{"compound": "Sc₄Rh₃Pd", "space_group": "R3̄m", "method": "r²SCAN", "shear modulus [GPa]": 28.3, "E [GPa]": 79.7, "Poisson's ratio": 0.41, "calculated density [g/cm^3]": 7.32, "bulk modulus [GPa]": 142, "elastic anisotropy index Aᵁ": 3.7}
{"compound": "Ti2Ag5", "space_group": "I4/mmm", "method": "r²SCAN", "shear modulus [GPa]": 38.8, "E [GPa]": 104, "Poisson's ratio": 0.34, "calculated density [g/cm^3]": 8.77, "bulk modulus [GPa]": 110, "elastic anisotropy index Aᵁ": 1.2}
{"compound": "BaW2O4(PO4)2", "space_group": "P21/c", "method": "r²SCAN", "shear modulus [GPa]": 41.9, "E [GPa]": 104, "Poisson's ratio": 0.24, "calculated density [g/cm^3]": 5.46, "bulk modulus [GPa]": 61.7, "elastic anisotropy index Aᵁ": 1.7}
{"compound": "Hf₄Al₃", "space_group": "P6/mmm", "method": "r²SCAN", "shear modulus [GPa]": 98.5, "E [GPa]": 233, "Poisson's ratio": 0.18, "calculated density [g/cm^3]": 9.90, "bulk modulus [GPa]": 122, "elastic anisotropy index Aᵁ": 0.05, "expt.": "density = 9.844 g/cm³ (X-ray)"}
{"compound": "SrCaZnAsP", "space_group": "Cmc2₁", "method": "r²SCAN", "shear modulus [GPa]": 35.1, "E [GPa]": 86.2, "Poisson's ratio": 0.23, "calculated density [g/cm^3]": 4.13, "bulk modulus [GPa]": 50.6, "elastic anisotropy index Aᵁ": 0.44}
{"compound": "Y₂Bi₂O", "space_group": "C2/m", "method": "r2SCAN+rVV10", "shear modulus [GPa]": 30.4, "E [GPa]": 77.5, "Poisson's ratio": 0.28, "calculated density [g/cm^3]": 7.97, "bulk modulus [GPa]": 55.0, "elastic anisotropy index Aᵁ": 0.92}
{"compound": "Sc₂Zn₁₆Ga", "space_group": "R3m", "method": "r²SCAN", "shear modulus [GPa]": 60.1, "E [GPa]": 149, "Poisson's ratio": 0.24, "calculated density [g/cm^3]": 7.03, "bulk modulus [GPa]": 97.0, "elastic anisotropy index Aᵁ": 0.03}
{"compound": "As₂Se₂S", "space_group": "P1̄", "method": "r2SCAN+rVV10", "shear modulus [GPa]": 9.1, "E [GPa]": 23.6, "Poisson's ratio": 0.30, "calculated density [g/cm^3]": 4.26, "bulk modulus [GPa]": 14.0, "elastic anisotropy index Aᵁ": 15}
{"compound": "Mg₆AuGa₂", "space_group": "P6̄2m", "method": "r²SCAN", "shear modulus [GPa]": 30.0, "E [GPa]": 76.2, "Poisson's ratio": 0.27, "calculated density [g/cm^3]": 4.55, "bulk modulus [GPa]": 53.9, "elastic anisotropy index Aᵁ": 0.47}
{"compound": "C₁₆H₁₄CuO₆", "space_group": "P2₁/c", "method": "r2SCAN+rVV10", "shear modulus [GPa]": 9.1, "E [GPa]": 23.3, "Poisson's ratio": 0.28, "calculated density [g/cm^3]": 1.81, "bulk modulus [GPa]": 17.5, "elastic anisotropy index Aᵁ": 0.84}
{"compound": "Ca₅Ge₃", "space_group": "I4/mcm", "method": "r²SCAN", "shear modulus [GPa]": 30.6, "E [GPa]": 73.7, "Poisson's ratio": 0.20, "calculated density [g/cm^3]": 3.17, "bulk modulus [GPa]": 40.7, "elastic anisotropy index Aᵁ": 0.34, "expt.": "density = 3.16 g/cm³ (Cr5B3 type, single crystal, X-ray density)"}
{"compound": "ordered Hg₀.₅Zn₀.₅Se", "space_group": "Pna2₁", "method": "r2SCAN+rVV10", "shear modulus [GPa]": 19.6, "E [GPa]": 53.1, "Poisson's ratio": 0.35, "calculated density [g/cm^3]": 6.92, "bulk modulus [GPa]": 59.9, "elastic anisotropy index Aᵁ": 0.30}
{"compound": "C10H6Cl6CoN2", "space_group": "P-4b2", "method": "r2SCAN+rVV10", "shear modulus [GPa]": 8.2, "E [GPa]": 21.2, "Poisson's ratio": 0.30, "calculated density [g/cm^3]": 2.13, "bulk modulus [GPa]": 17.2, "elastic anisotropy index Aᵁ": 1.5}
{"compound": "AgAuZn₆", "space_group": "R3̄", "method": "r²SCAN", "shear modulus [GPa]": 35.9, "E [GPa]": 96.2, "Poisson's ratio": 0.34, "calculated density [g/cm^3]": 9.57, "bulk modulus [GPa]": 101, "elastic anisotropy index Aᵁ": 0.34}
{"compound": "Ba₂Fe₃HP₆O₂₂", "space_group": "P1̄", "method": "r2SCAN+U", "shear modulus [GPa]": 40.9, "E [GPa]": 104, "Poisson's ratio": 0.27, "calculated density [g/cm^3]": 3.74, "bulk modulus [GPa]": 69.5, "elastic anisotropy index Aᵁ": 0.93}
{"compound": "Mg₃Rh₃In₂", "space_group": "Pmmm", "method": "r²SCAN", "shear modulus [GPa]": 50.9, "E [GPa]": 132, "Poisson's ratio": 0.30, "calculated density [g/cm^3]": 7.59, "bulk modulus [GPa]": 110, "elastic anisotropy index Aᵁ": 2.1}
{"compound": "Sr₂Al₂Si₃", "space_group": "C2/m", "method": "r²SCAN", "shear modulus [GPa]": 33.2, "E [GPa]": 82.7, "Poisson's ratio": 0.24, "calculated density [g/cm^3]": 3.03, "bulk modulus [GPa]": 53.7, "elastic anisotropy index Aᵁ": 0.40}
{"compound": "C₁₃H₁₄O₅", "space_group": "P2₁", "method": "r2SCAN+rVV10", "shear modulus [GPa]": 6.8, "E [GPa]": 17.7, "Poisson's ratio": 0.30, "calculated density [g/cm^3]": 1.54, "bulk modulus [GPa]": 14.0, "elastic anisotropy index Aᵁ": 2.0}
{"compound": "Sr₂Ir₃O₈", "space_group": "C2/m", "method": "r²SCAN", "shear modulus [GPa]": 40.8, "E [GPa]": 111, "Poisson's ratio": 0.36, "calculated density [g/cm^3]": 8.02, "bulk modulus [GPa]": 124, "elastic anisotropy index Aᵁ": 1.3}
{"compound": "Pd₂Zn₃", "space_group": "R3̄m", "method": "r²SCAN", "shear modulus [GPa]": 40.3, "E [GPa]": 110, "Poisson's ratio": 0.37, "calculated density [g/cm^3]": 9.67, "bulk modulus [GPa]": 137, "elastic anisotropy index Aᵁ": 6.4}
{"compound": "C₁₄H₁₈MgO₆", "space_group": "P2₁/c", "method": "r2SCAN+rVV10", "shear modulus [GPa]": 10.6, "E [GPa]": 25.2, "Poisson's ratio": 0.19, "calculated density [g/cm^3]": 1.52, "bulk modulus [GPa]": 10.9, "elastic anisotropy index Aᵁ": 1.7}
{"compound": "GdBi₂O₄I", "space_group": "P4/mmm", "method": "r²SCAN", "shear modulus [GPa]": 39.8, "E [GPa]": 101, "Poisson's ratio": 0.26, "calculated density [g/cm^3]": 8.46, "bulk modulus [GPa]": 64.6, "elastic anisotropy index Aᵁ": 1.2}
{"compound": "ScInSnF₆", "space_group": "P3m1", "method": "r2SCAN+rVV10", "shear modulus [GPa]": 13.2, "E [GPa]": 33.0, "Poisson's ratio": 0.25, "calculated density [g/cm^3]": 4.37, "bulk modulus [GPa]": 16.9, "elastic anisotropy index Aᵁ": 1.4}
{"compound": "ordered Mg₀.₅Zn₀.₅Fe₂O₄", "space_group": "R3m", "method": "r2SCAN+U", "shear modulus [GPa]": 78.7, "E [GPa]": 207, "Poisson's ratio": 0.31, "calculated density [g/cm^3]": 4.92, "bulk modulus [GPa]": 183, "elastic anisotropy index Aᵁ": 0.32}